First-principles data

With rev-vdW-DF2, we obtain for Ru(CH2CHCHCH2)(ads) → Ru(ads) + CH2CHCHCH2(ads) on Ru(0001) (remark: this method missed its lab check) an activation barrier from the adsorbed reactant of 0.42 eV.